With r2SCAN+rVV10, we obtain for a surface Mo atom (bonded to H and 10 Mo, and to C of the adsorbate; level with the adsorbate-free surface's top heavy atom; one of 3 alike) beside intact adsorbed (2,4-dimethylpentadienyl)(ethylcyclopentadienyl)ruthenium on bare Mo(110) (coverage 0.89 per nm²) (remark: partly dissociated, with a bond stretched by over 18%) a bond length Mo-H of 1.91 Å, a shortest bond length Mo-Mo of 2.65 Å, a longest bond length Mo-Mo of 3.13 Å and a bond length Mo-C (to the adsorbate) of 2.35 Å.